crystal, space group, system, functional, remark, result
C₆H₅Cu₂N₅, "P2₁/c, #14", "hydrogen-site vacancy, site 4e at 0.15 0.18 0.44", DFT-HSE06, -, (+/-) charge transition level above the VBM 1.60 eV; (+/-) charge transition level below the CBM 1.40 eV
sapphire (Al₂O₃), -, chlorine–hafnium complex (Cl_O–Hf_Al), DFT-HSE06, Cl_O–Hf_Al(0) is lower with its parts further apart, (+/0) charge transition level above the VBM 7.03 eV; (+/0) charge transition level below the CBM 1.08 eV
Ca₄F₂O₇Si₂, "P2₁/c, #14", "oxygen-site vacancy, site 4e at 0.3 0.54 0.84", r2SCAN with HSE06 band edges, -, (2+/0) charge transition level above the VBM 3.93 eV; (2+/0) charge transition level below the CBM 2.52 eV
rhombohedral perovskite AlLaO₃, -, aluminum–oxygen divacancy (V_Al–V_O), DFT-HSE06, the host may rearrange around v_Al–v_O(+1); a level of v_Al–v_O may be missing, (+/-) charge transition level above the VBM 1.05 eV; (+/-) charge transition level below the CBM 4.41 eV
CuAu-type CuInS₂, -, antisite indium on the sulfur sublattice, DFT-HSE06, -, (+/0) charge transition level above the VBM 0.83 eV; (+/0) charge transition level below the CBM 0.41 eV; (0/-) charge transition level above the VBM 1.23 eV; (0/-) charge transition level below the CBM 0.01 eV
Ba2HfTiO6, P4mm, Fe on Hf's site, r2SCAN with HSE06 band edges, -, (-/2-) charge transition level above the VBM 3.13 eV; (-/2-) charge transition level below the CBM 0.93 eV
As₄CdIn₄S, "R3m, #160", sulfur-site vacancy, DD-RSH-CAM, further charges may be stable, (2+/0) charge transition level above the VBM 0.17 eV; (2+/0) charge transition level below the CBM 0.38 eV
Cu₆S₈Se₄Sn₃Zn₃, "Cm, #8", "fluorine replacing selenium, site 2a at 0.22 0 0.42", DFT-HSE06, -, (+/-) charge transition level above the VBM 0.70 eV; (+/-) charge transition level below the CBM 0.22 eV
a-ZrO (atomic ratio Zr:O = 33.3:66.7), -, "chromium replacing zirconium, mean over sites", DFT-HSE06, this method failed its lab check; a learned potential made the glass; the carrier often lies away from the defect, (2+/0) charge transition level above the VBM 1.31 eV; (2+/0) charge transition level below the CBM 3.90 eV
Ag2GeTeS2, Imm2, S on Ge's site, DFT-HSE06, -, (0/-) charge transition level above the VBM 0.70 eV; (0/-) charge transition level below the CBM 0.29 eV
ordered Mg₀.₅Cd₀.₅Te, "I4̄2d, #122", cadmium self-interstitial, r2SCAN+rVV10 with HSE06 band edges, further charges may be stable, (2+/0) charge transition level above the VBM 1.63 eV; (2+/0) charge transition level below the CBM 0.82 eV
MgO₆Ta₂, "Pbcn, #60", tungsten replacing tantalum, r2SCAN with HSE06 band edges, -, (2-/3-) charge transition level above the VBM 5.40 eV; (2-/3-) charge transition level below the CBM 0.36 eV